Computed values

Within DFT-PBEsol, rutile-type TiO$_2$ ((100) film at -3% biaxial strain, space group Pnnm, the ideal rutile cell's axes, single domain at 0 K and fixed strain) (remark: the same calculation in r2SCAN+rVV10 missed its lab check; undoped rutile TiO2 comes out much too soft) is found to have an effective out-of-plane k value over ±1 MV/cm of 217, an out-of-plane induced polarization at 1 MV/cm of 19.09 μC/cm² and an out-of-plane energy storage density at 1 MV/cm of 8.39 J/cm³.
Within r²SCAN+rVV10 with PBEsol's Born charges and ε∞, anatase TiO2 with 2 V for Ti and 2 N for O in 8 formula units (lowest arrangement found, stress-free, space group P21, the ideal anatase cell's axes a ≤ b, single domain at 0 K and fixed strain) (remark: this method missed its lab check; the cell is polar, so this may be a frozen ferroelectric's response) is found to have a large-signal ε$_r$ (E ∥ b, ±1 MV/cm) of 45.5, an electric-field-induced polarisation at 1 MV/cm along the stiffer of +b and −b of 3.88 μC/cm², a stored energy density U under an electric field of 1 MV/cm in the less polarizable sense along b of 1.93 J/cm³, a b-axis polarisation at 1 MV/cm relative to zero field (softer sense) of 4.00 μC/cm² and a stored energy density ∫E dP from 0 to 1 MV/cm along b, on the softer side of the P–E curve of 2.01 J/cm³.
Within DFT (LDA), rutile TiO$_2$ with 1 Ti replaced by Sn in a supercell of 8 formula units ((001) film at -2% biaxial strain, space group Immm, the ideal rutile cell's axes a ≤ b, single domain at 0 K and fixed strain) (remark: the same calculation in r2SCAN+rVV10 missed its lab check; functionals give different space groups; undoped rutile TiO2 comes out much too soft) is found to have an effective out-of-plane k value over ±1 MV/cm of 140, an out-of-plane induced polarization at 1 MV/cm of 12.33 μC/cm² and an out-of-plane energy storage density at 1 MV/cm of 5.80 J/cm³.
rutile TiO$_2$ with 7 Ti replaced by Ge in a supercell of 8 formula units (one quasi-random cell, stress-free, space group Immm, the ideal rutile cell's axes a ≤ b, single domain at 0 K and fixed strain) was studied in DFT-PBEsol (remark: the same calculation in r2SCAN+rVV10 missed its lab check; undoped rutile TiO2 comes out much too soft), where its large-signal ε$_r$ (E ∥ b, ±1 MV/cm) equals 22.3, its induced polarisation along the b axis at 1 MV/cm equals 1.88 μC/cm² and its stored energy density ∫E dP from 0 to 1 MV/cm along b equals 0.94 J/cm³.
Within r²SCAN+rVV10 with PBEsol's Born charges and ε∞, rutile TiO$_2$ with 2 Y_Ti and 1 V_O per 8-f.u. cell (lowest arrangement found, (110) film clamped to the lattice of RuO2, space group Cm, the ideal rutile cell's axes a ≤ b, single domain at 0 K and fixed strain) (remark: this method missed its lab check; the rutile cell is partly reconstructed; for one orientation of the dopants; the cell is polar, so this may be a frozen ferroelectric's response; undoped rutile TiO2 comes out much too soft) is found to have an effective out-of-plane k value over ±1 MV/cm of 13.6, an out-of-plane induced polarization at 1 MV/cm of 1.12 μC/cm² and an out-of-plane energy storage density at 1 MV/cm of 0.56 J/cm³.
rutile TiO$_2$ with 2 Al_Ti and 1 V_O per 8-f.u. cell (lowest arrangement found, (100) film at -1% biaxial strain, space group P1, the ideal rutile cell's axes, single domain at 0 K and fixed strain) was studied in r²SCAN+rVV10 with PBEsol's Born charges and ε∞ (remark: this method missed its lab check; undoped rutile TiO2 comes out much too soft), where its effective out-of-plane k value over ±1 MV/cm equals 30.6, its out-of-plane polarization change ΔP$_⊥$ under a field of 1 MV/cm applied in the stiffer sense equals 2.52 μC/cm² and its energy stored per unit volume at a through-thickness field of 1 MV/cm of the stiffer polarity equals 1.24 J/cm³.
a SrTiO$_3$/SrZrO$_3$ superlattice (perovskite structure, (111) orientation) (1 and 1 cation planes in turn, stress-free, space group P21/c, pseudocubic axes a ≤ b ≤ c, single domain at 0 K and fixed strain) was studied in DFT-PBEsol (remark: the same calculation in r2SCAN+rVV10 missed its lab check; omits the quantum motion that keeps real SrTiO3 non-polar), where its out-of-plane ε$_r$ between E = ±1 MV/cm equals 70.0, its change in cross-plane polarization from 0 to 1 MV/cm equals 6.11 μC/cm² and its energy storage density at 1 MV/cm perpendicular to the layers equals 3.02 J/cm³.
Within DFT-PBEsol, perovskite SrHfO$_3$ with 1 substitutional Hf_Sr and 1 V_Sr in 8 formula units (lowest arrangement found, stress-free, space group Pmm2, pseudocubic axes a ≤ b ≤ c, single domain at 0 K and fixed strain) (remark: not checked against measurements) is found to have a ΔD/(ε$_0$ ΔE) along a between E = ±1 MV/cm of 36.9, a polarization change ΔP along a under an applied field of 1 MV/cm of 3.18 μC/cm² and an energy stored per unit volume at 1 MV/cm in the a direction of 1.59 J/cm³.